First-principles data

formula & space group & case & theory & unpaired electrons (charge +1) & unpaired electrons (charge 0) & unpaired electrons (charge -1) \\
\hline
Nb$_2$O$_2$(SO$_4$)$_3$ & Pna2$_1$ & H$_{i}$ defect & r²SCAN with HSE06 band edges & 0.00 & 1 & 2 \\